Calculated properties

RhSbO4 [I4_1md, tetragonal] | r2SCAN | r2SCAN electronic dielectric constant: 6.73
GaCs2H3 [Cmcm, orthorhombic] | r2SCAN | r2SCAN electronic dielectric constant: 4.33
zirconium trisulfide (ZrS3) [P2_1/m, monoclinic] | r2SCAN | r2SCAN electronic dielectric constant: 6.61
Te2S7 [C2, monoclinic] | r2SCAN | r2SCAN electronic dielectric constant: 6.77
Li3MgO5P [Pna2_1, orthorhombic] | r2SCAN | r2SCAN electronic dielectric constant: 2.52
AgNaS [Cmcm, orthorhombic] | r2SCAN | r2SCAN electronic dielectric constant: 5.51
SnCdLu2O6 [R3, rhombohedral] | r2SCAN | r2SCAN electronic dielectric constant: 4.13
Cs2PbI2Cl2 [I4/mmm] | r2SCAN | r2SCAN electronic dielectric constant: 3.50
double perovskite AlLiNa2H6 | r2SCAN | r2SCAN electronic dielectric constant: 3.32
trigonal HfMo2O8 [P-3m1] | r2SCAN | r2SCAN electronic dielectric constant: 3.32
RbLiF2 [C2/c] | r2SCAN | r2SCAN electronic dielectric constant: 2.00
RbNaGeF6 [F-43m] | r2SCAN | r2SCAN electronic dielectric constant: 1.90